| Formula | Symmetry | System | Theory | Remark | Result |
|---|---|---|---|---|---|
| Pb2HfNbO6 | P4/mmm | P4/mmm order with 33% unlike pairs | CHGNet 0.3.0 (machine-learned potential) | - | mean atomic volume 14 Å³/atom |
| C12H16Cl2AuN4O8 | P-1 | - | DFT (LDA) | doubtful: it includes the strain energy of another functional's geometry | E_f -0.2 eV/atom |
| RhTeCl | C2/m | +1.2% shear strain between [001] and [010] | r2SCAN+D3(BJ) | doubtful | electron effective mass m* 0.47 mₑ |
| La5SeP4 | R-3m | - | GAM | - | DOS near EF (about ±0.2 eV) 0.440 states/eV per atom |